Computed values

With LDA, we obtain for phosphorus on the carbon site (next to 3 Mo and 3 Ti) in monoclinic C2Mo3N2Ti5 [#5] (substitution level 1/6) a density of states within about 0.4 eV of the Fermi energy of 0.670 states/eV per atom.
Calculations on bismuth on the antimony site in rhombohedral Mg3Pd4Sb [#166] (substitution level 1/4) with BEEF-vdW yield a density of states within about 0.4 eV of the Fermi energy of 0.313 states/eV per atom.
Calculations on rhombohedral Ba6IrPt2 [#148] with vdW-DF-C09 yield a density of states within about 0.4 eV of the Fermi energy of 0.609 states/eV per atom.
Calculations on orthorhombic AgCu4Ni3 [#25] with HSE06 yield a density of states within about 0.4 eV of the Fermi energy of 0.278 states/eV per atom, a spin polarisation near the Fermi level of -17.34 % and a largest local magnetic moment (spin contribution) of 1.013 Bohr magnetons.